Compound	System	Method	Remark	Thermochemical threshold at 0 K [eV]
the gas-phase dissociative electron attachment e⁻ + GeCl3(NH2) → GeCl3⁻ + NH2	-	r²SCAN-D4//ωB97X-D3(BJ)	not checked against measurements	-0.43
gas-phase dissociative electron attachment e⁻ + Zn(allyl)Cl → ZnCl + allyl⁻	-	CCSD(T)//ωB97X-D3(BJ)	not checked against measurements	2.18
the gas-phase dissociative ionization e⁻ + Si2Cl6 → Si(SiCl3)Cl2 + Cl⁺ + 2 e⁻	-	r²SCAN-D4//ωB97X-D3(BJ)	not checked against measurements	17.51
the gas-phase dissociative electron attachment e⁻ + ReO2(OMe) → ReO2⁻ + OCH3	-	ωB97M-V//ωB97X-D3(BJ)	not checked against measurements	2.21
gas-phase dissociative ionization e⁻ + AuMe(CNMe) → Au(CNMe) + CH3⁺ + 2 e⁻	CNMe: methyl isocyanide	CCSD(T)//ωB97X-D3(BJ)	not checked against measurements	13.28
gas-phase EI fragmentation Se(SiH3)Cl + e⁻ → [Se(SiH3)]⁺ + Cl + 2e⁻	-	ωB97M-V//ωB97X-D3(BJ)	not checked against measurements	11.61
gas-phase dissociative electron attachment e⁻ + MePO3H2 → PO(OH)2 + CH3⁻	parent molecule: methylphosphonic acid	r²SCAN-D4//ωB97X-D3(BJ)	not checked against measurements	3.74
gas-phase dissociative ionization e⁻ + InMe(tBu) → In(tBu)⁺ + CH3 + 2 e⁻	-	r²SCAN-D4//ωB97X-D3(BJ)	not checked against measurements	7.40